Calculated properties

Task: estimate the HSE result for the Sr-Ca-Mg compound SrCa4Mg (P4/mmm).
Answer: C33 19.40 GPa, C44 16.70 GPa, Voigt-Reuss-Hill Poisson ratio ν_VRH 0.262, polycrystalline longitudinal elastic wave velocity vl 4.115 km/s, vt (polycrystal) 2.337 km/s and elastic Debye temperature θD 222.6 K

Q: What does PBE0+SOC give for Sr4N2HI (R-3m)?
A: The C33 is 69.74 GPa, the C44 is 23.49 GPa, the Voigt-Reuss-Hill Poisson ratio ν_VRH is 0.231, the polycrystalline longitudinal elastic wave velocity vl is 4.272 km/s, the vt (polycrystal) is 2.528 km/s and the elastic Debye temperature θD is 291.9 K.

Task: estimate the WC result for K2AlF6 (potassium aluminum fluoride) (P-3m1).
Answer: C33 36.20 GPa, C44 12.63 GPa, Voigt-Reuss-Hill Poisson ratio ν_VRH 0.311, polycrystalline longitudinal elastic wave velocity vl 4.114 km/s, vt (polycrystal) 2.154 km/s and elastic Debye temperature θD 301.3 K

Q: What does GGA-PBEsol give for the Ca-Pt-Au compound Ca2PtAu3 (R-3m)?
A: The C33 is 194.1 GPa, the C44 is 44.98 GPa, the direction-averaged Drude plasma frequency is 4.334 eV, the intraband plasma frequency ωp (E ∥ ab) is 4.648 eV, the c-axis Drude plasma frequency is 3.625 eV and the product of resistivity and electron mean free path, averaged over directions is 16.21 10⁻¹⁶ Ω m².